DFT results

HSE06 ΔSCF on r2SCAN+rVV10 geometries run on bare monoclinic HfO2(-111), surface Hf atom (bonded to 6 O, and to C of the adsorbate; 0.7 Å below the adsorbate-free surface's top heavy atom) beside the adsorbed product of the step GaEt3 → GaEt2* + Et*, coverage 0.76 per nm² (remark: its lab check passed, but had no case like this; the product may have lower forms; less sure for a transition metal in a compound) finished: Hf 4f7/2 CLS relative to the substrate component = -0.50 eV